Simulation summary

At the detailed balance with unit sticking on RPBE//rev-vdW-DF2 level, AlH(CH₃)I on the Al/Cu-terminated (101) facet of the θ phase of CuAl₂ (remark: the same calculation in rev-vdW-DF2 missed its lab check on binding energies) shows a log10 k_des (s⁻¹) at 200 °C of 8.7, a log10 k_des (s⁻¹) at 300 °C of 10.2 and a log10 k_des (s⁻¹) at 400 °C of 11.2.

At the detailed balance with unit sticking on r2SCAN+rVV10//rev-vdW-DF2 level, adsorbed CH₃CH₂CH₃ on the Al-terminated ZrAl₃(110) slab in the D0₂₃ structure (remark: the same calculation in rev-vdW-DF2 missed its lab check on binding energies) shows a log10 k_des (s⁻¹) at 200 °C of 12.4, a log10 k_des (s⁻¹) at 300 °C of 12.8 and a log10 k_des (s⁻¹) at 400 °C of 13.0.

At the detailed balance with unit sticking on RPBE//rev-vdW-DF2 level, Al(N(CH₃)₂)F₂ adsorbed on Al/Ru-terminated RuAl(110) (remark: the same calculation in rev-vdW-DF2 missed its lab check on binding energies) shows a log10 k_des (s⁻¹) at 200 °C of 7.3, a log10 k_des (s⁻¹) at 300 °C of 9.1 and a log10 k_des (s⁻¹) at 400 °C of 10.4.

According to detailed balance with unit sticking on RPBE//rev-vdW-DF2, Ni(Me-amd)2 adsorbed on Al-terminated Ni2Al3(10-11) (Me-amd: N,N'-dimethylacetamidinate) (remark: the same calculation in rev-vdW-DF2 missed its lab check on binding energies; some starts fell apart, so it may be short-lived) has a log10 k_des (s⁻¹) at 200 °C of -11.7, a log10 k_des (s⁻¹) at 300 °C of -5.8 and a log10 k_des (s⁻¹) at 400 °C of -1.8.